Computed values

orthorhombic IrCaO3 (No. 62), (001) surface, film 5.3 angstroms in thickness by DFT-LDA => density of states within about 0.2 eV of the Fermi level 0.654 states/eV per atom
AlCuNiTi, thin (110)-oriented layer, approximately 8 Å thick by HSE06 hybrid DFT => work function 4.35 eV
Ni (R-3m), neutral H interstitial, 27-atom cell by LDA (VWN) (remark: doubtful) => net spin moment of the cell 16.24 μB
hexagonal PdRhAs (No. 189), (10-10) surface, film 16.7 angstroms in thickness by r2SCAN meta-GGA => density of states within about 0.2 eV of the Fermi level 0.328 states/eV per atom